{"compound": "Mn4CuGaC2", "space_group": "P-6m2, hexagonal", "method": "r2SCAN", "electrons per atom (filled shells, Ga 4p)": 2.4, "band centre from the Fermi level (filled shells, Ga 4p) [eV]": -3.99, "electrons per atom (filled shells, C 2p)": 3.4, "band centre from the Fermi level (filled shells, C 2p) [eV]": -5.29}
{"compound": "VPd5Pt5", "space_group": "P1, triclinic", "method": "r2SCAN", "states at Fermi level with spin-orbit coupling [per eV per atom]": 1.01}
{"compound": "La5AgPb3", "space_group": "P63/mcm, hexagonal", "method": "r2SCAN", "nearest neighbours (La–Ag) [Å]": 3.21, "nearest neighbours (La–Pb) [Å]": 3.32, "nearest neighbours (La–La) [Å]": 3.49}
{"compound": "LaAgZnAs2", "space_group": "P3m1, trigonal", "method": "r2SCAN", "mean Bader charge (La) [e]": 1.65, "mean Bader charge (Ag) [e]": 0.02, "mean Bader charge (Zn) [e]": 0.57, "mean Bader charge (As) [e]": -1.12}
{"compound": "Sr2AlSbS5", "space_group": "Cmc21, orthorhombic", "method": "HSE06", "calculated band gap [eV]": 2.35}
{"compound": "Sb2Se3", "space_group": "C2/m, monoclinic", "method": "GW (G0W0@r2SCAN)", "calculated least direct gap [eV]": 1.00, "quasiparticle weight at valence top": 0.76, "quasiparticle weight at conduction bottom": 0.78, "calculated band gap with spin-orbit coupling [eV]": 0.82, "calculated least direct gap with spin-orbit coupling [eV]": 0.93, "observed": "Sb2Se3 (Pnma): smallest direct gap = 1.22 eV; Sb2Se3 (phase not stated): band gap = 1.2 eV (direct, approximate value)"}
{"compound": "Sr2NiPdGa4", "space_group": "Amm2, orthorhombic", "method": "r2SCAN", "field gradient Vzz (Ni) [×10²¹ V/m²]": -2.93, "field gradient's asymmetry (Ni)": 0.56, "quadrupole coupling size (Ni) [MHz]": 11.5, "highest NQR line (Ni) [MHz]": 6.04, "field gradient Vzz (Pd) [×10²¹ V/m²]": 8.11, "field gradient's asymmetry (Pd)": 0.18}
{"compound": "BaNp4O12", "space_group": "C2/m, monoclinic", "method": "r2SCAN", "formation energy [eV/atom]": -3.13}